Computed values

InScO3 in C2/m, (001) facet, film thickness 6.6 Å
functional: PBEsol
ionization energy: 6.53 eV

TaNbO5 in P21/m, (010) surface, 5.7 Å film
functional: PBE
electron affinity: 3.98 eV

PbSi4C5 in I-4, N substituting for C (4-fold site), 20% N
functional: r2SCAN
a-axis lattice constant: 7.123 Å
c-axis lattice parameter: 4.514 Å
⟨d_NN⟩ (dopant site, 4-fold coordination): 1.949 Å
relative change in volume per atom: -0.890 %

TaWS4 in P-6m2, neutral point defect Vac_{W}, 24-atom supercell, elemental reference states
functional: r²SCAN+rVV10
remark: doubtful: it includes the strain energy of another functional's geometry
formation enthalpy: 6.45 eV

Mg2ZnO3 in Immm, (010) facet, film thickness 6.4 Å
functional: PBE0@PBE
computed lowest direct bandgap: 4.738 eV

PdAs2 in Pa-3, (001) surface, 6.0 Å film
functional: r2SCAN
remark: doubtful: it includes the strain energy of another functional's geometry
surface energy per unit area: 0.84 J m⁻²

LiNO2 in Imm2, (110) facet, film thickness 13.9 Å
functional: PBE
surface energy per unit area: 0.06 J m⁻²

α-quartz SiO2, (0001) facet, film thickness 11.0 Å
functional: r²SCAN+D4
remark: doubtful: it includes the strain energy of another functional's geometry
surface energy per unit area: 2.58 J m⁻²
observed: SiO2 (quartz, P3121): mean surface energy = 0.78 J/m² (powder)

K2TlIn in F-43m, (110) facet, film thickness 5.8 Å
functional: PBEsol
remark: doubtful: the gap is so narrow that the bands may be crossed or inverted
computed lowest direct bandgap: 0.164 eV

Ge2BiSbTe5 in Cm
functional: PBE
remark: doubtful: the gap is so narrow that the bands may be crossed or inverted
computed lowest direct bandgap: 0.195 eV

Co2AsI in P-6m2, (11-20) facet, film thickness 5.4 Å
functional: BLYP
remark: doubtful: it includes the strain energy of another functional's geometry
surface energy per unit area: -0.04 J m⁻²

In2GaP3 in I-4m2, S substituting for P (next to 4 In), 1 in 15
functional: PBEsol+D3(BJ)
remark: doubtful: it includes the strain energy of another functional's geometry
ΔE_sub: -0.03 eV

AlPb3 in Pm-3m
functional: PBE
computed bandgap: 0.00 eV

ReCoP in Pnma, (010) facet, film thickness 3.8 Å
functional: PW91
remark: doubtful: it includes the strain energy of another functional's geometry
surface energy per unit area: 2.18 J m⁻²

Pb2SnSe3 in Immm
functional: r2SCAN
formation energy: -0.59 eV per atom

antifluorite Mg2Sn in Fm-3m, neutral Sn vacancy, 24-atom cell
functional: PBEsol
avg. 1NN radial relaxation around the defect (+ outward, − inward): -0.103 Å
maximum host-atom displacement Δr_max: 0.103 Å

Hf2Ta3C5 in I4/mmm
functional: PBE
a-axis lattice constant: 3.213 Å
c-axis lattice parameter: 22.68 Å
crystal density: 13.62 g cm⁻³
average distance from each atom to its closest neighbor: 2.237 Å
minimum interatomic distance: 2.221 Å

GeSi2 in P-3m1, point defect P_{Ge}, biaxially strained by +1% in the (0001) plane ({111} in cubic notation), substituted fraction 1/8
functional: PBEsol
a-axis lattice constant: 3.934 Å
c-axis lattice parameter: 9.337 Å
⟨d_NN⟩ (dopant site, 4-fold coordination): 2.368 Å
relative change in volume per atom: -1.445 %

ordered In0.5Ga0.5Se0.75Te0.25 in P3m1, neutral point defect Vac_{In} (next to 1 Ga and 3 Te), 32-atom supercell, elemental reference states
functional: PBE+D3(BJ)
formation enthalpy: 1.09 eV

C, point defect As_{C} in a sheet, site fraction 1/32
functional: PBE
highest spin magnetic moment among all atomic sites: 0.180 μB

ordered TaMo4Ge1.5Si1.5 in C2
functional: r²SCAN+rVV10
average DOS within approximately ±0.4 eV of the Fermi level: 0.614 states/eV per atom

TlGa3Al4 in R-3m
functional: PBEsol
formation energy: 0.13 eV per atom

ordered Mg0.5Zn0.5SnO3 in R3, point defect Al_{Zn}, site fraction 1/4
functional: SevenNet-l3i5 (machine-learned potential)
ΔE_sub: -2.50 eV

MoPt2-type VNi2, (001) facet, film thickness 11.3 Å
functional: revPBE
remark: doubtful: it includes the strain energy of another functional's geometry
surface energy per unit area: 2.48 J m⁻²